Compound	Symmetry	Functional	Mean distance from the P site to its 6 nearest neighbours [Å]
Ta2Nb5P7	C2/m, no. 12	GGA-PBEsol	2.560
TaPV2O10	Pm	GGA-PBE	1.915
ScTaP2Cl2	P2/m, no. 10	PBE+D3(BJ)	2.914
SbNb2PO10	Pm, no. 6	r²SCAN	1.892
Zr6CP5	C2/m	GGA-PBEsol	2.629
Ta2Nb3P5	C2/m	r²SCAN	2.545